First-principles data

Formula, Case, Method, Remark, Forward activation barrier from the adsorbed reactant [eV]
reaction Ru(CH3)Cp(CO)2* → Ru(CH3)Cp(CO)* + CO* on Ru(0001) precovered with 10.1 O per nm², A = 1.59 nm², RPBE//rev-vdW-DF2, "the reactant is unbound in this method, so this means little", 0.20
reaction Rh(cod)(Cp)* → Rh(cyclo[CCH2CH2CHCHCH2CH2CH])(Cp)* + H* on Rh(211) precovered with 11.2 H per nm², "1.78 nm² cell, cod: 1,5-cyclooctadiene", r²SCAN+rVV10//rev-vdW-DF2, "the same calculation in rev-vdW-DF2 missed its lab check on clean surfaces' barriers; an adsorbate's ring lies on the surface, and has nearly left its metal; the barrier may be too high, as the path starts above the reactants' lowest state; the slab's lower magnetic state isn't used", 0.97